formula  symmetry  method  result
monoclinic Cu2GeO3  Cc, #9  r2SCAN  per-axis rms displacement of Cu atoms from equilibrium at 0 K 0.055 Å; per-axis rms displacement of Ge atoms from equilibrium at 0 K 0.040 Å; per-axis rms displacement of O atoms from equilibrium at 0 K 0.061 Å
β-MnSe  -  r2SCAN  per-axis rms displacement of Mn atoms from equilibrium at 0 K 0.053 Å; per-axis rms displacement of Se atoms from equilibrium at 0 K 0.047 Å
trigonal C6Mn2N6Os  P-31m, #162  r2SCAN  per-axis rms displacement of Mn atoms from equilibrium at 0 K 0.048 Å; per-axis rms displacement of Os atoms from equilibrium at 0 K 0.031 Å; per-axis rms displacement of C atoms from equilibrium at 0 K 0.060 Å; per-axis rms displacement of N atoms from equilibrium at 0 K 0.069 Å
LaPO4  Cmcm  r2SCAN  per-axis rms displacement of La atoms from equilibrium at 0 K 0.033 Å; per-axis rms displacement of P atoms from equilibrium at 0 K 0.041 Å; per-axis rms displacement of O atoms from equilibrium at 0 K 0.061 Å
orthorhombic La2Ni2Zn  Immm, #71  r2SCAN  per-axis rms displacement of La atoms from equilibrium at 0 K 0.042 Å; per-axis rms displacement of Ni atoms from equilibrium at 0 K 0.055 Å; per-axis rms displacement of Zn atoms from equilibrium at 0 K 0.047 Å
orthorhombic BeCd2O3  Cmc21, #36  r2SCAN  per-axis rms displacement of Cd atoms from equilibrium at 0 K 0.040 Å; per-axis rms displacement of Be atoms from equilibrium at 0 K 0.059 Å; per-axis rms displacement of O atoms from equilibrium at 0 K 0.056 Å
triclinic ordered TiGe0.25Si1.75  P-1, #2  r2SCAN  per-axis rms displacement of Ti atoms from equilibrium at 0 K 0.038 Å; per-axis rms displacement of Ge atoms from equilibrium at 0 K 0.038 Å; per-axis rms displacement of Si atoms from equilibrium at 0 K 0.047 Å
cubic Mg2O4Si  Fd-3m, #227  r2SCAN  per-axis rms displacement of Mg atoms from equilibrium at 0 K 0.047 Å; per-axis rms displacement of Si atoms from equilibrium at 0 K 0.038 Å; per-axis rms displacement of O atoms from equilibrium at 0 K 0.049 Å
YCrW2O8  P2/c  r2SCAN+U  per-axis rms displacement of Y atoms from equilibrium at 0 K 0.036 Å; per-axis rms displacement of Cr atoms from equilibrium at 0 K 0.038 Å; per-axis rms displacement of W atoms from equilibrium at 0 K 0.026 Å; per-axis rms displacement of O atoms from equilibrium at 0 K 0.054 Å
tetragonal Co2InZr2  P4/mbm, #127  r2SCAN  per-axis rms displacement of Zr atoms from equilibrium at 0 K 0.037 Å; per-axis rms displacement of Co atoms from equilibrium at 0 K 0.043 Å; per-axis rms displacement of In atoms from equilibrium at 0 K 0.037 Å
Eu2FeH6  Fm-3m  r2SCAN  per-axis rms displacement of Eu atoms from equilibrium at 0 K 0.036 Å; per-axis rms displacement of Fe atoms from equilibrium at 0 K 0.042 Å; per-axis rms displacement of H atoms from equilibrium at 0 K 0.135 Å
NdAuGe  P63mc  r2SCAN  per-axis rms displacement of Nd atoms from equilibrium at 0 K 0.037 Å; per-axis rms displacement of Au atoms from equilibrium at 0 K 0.036 Å; per-axis rms displacement of Ge atoms from equilibrium at 0 K 0.043 Å
K4La3NpSe8  R-3m  r2SCAN+rVV10  per-axis rms displacement of K atoms from equilibrium at 0 K 0.062 Å; per-axis rms displacement of La atoms from equilibrium at 0 K 0.037 Å; per-axis rms displacement of Np atoms from equilibrium at 0 K 0.033 Å; per-axis rms displacement of Se atoms from equilibrium at 0 K 0.045 Å
orthorhombic Fe3O12P3Sr  Imma, #74  r2SCAN+U  per-axis rms displacement of Sr atoms from equilibrium at 0 K 0.043 Å; per-axis rms displacement of Fe atoms from equilibrium at 0 K 0.041 Å; per-axis rms displacement of P atoms from equilibrium at 0 K 0.039 Å; per-axis rms displacement of O atoms from equilibrium at 0 K 0.056 Å
orthorhombic C2Ge2La5  Pbam, #55  r2SCAN  per-axis rms displacement of La atoms from equilibrium at 0 K 0.038 Å; per-axis rms displacement of Ge atoms from equilibrium at 0 K 0.046 Å; per-axis rms displacement of C atoms from equilibrium at 0 K 0.066 Å
monoclinic As3Sr  C2/m, #12  r2SCAN+rVV10  per-axis rms displacement of Sr atoms from equilibrium at 0 K 0.045 Å; per-axis rms displacement of As atoms from equilibrium at 0 K 0.044 Å